r2SCAN+rVV10 predicts that trigonal Cl3InK (P-3) has an effective mass of electrons in the (001) plane of 1.5 m₀ and an electron m* (∥ c) of 0.67 m₀.
r2SCAN gives orthorhombic In2Pd5Zn (Pbam) an ε_2^inter(3 eV) of 9.0 and an ε_2^inter(5 eV) of 5.7.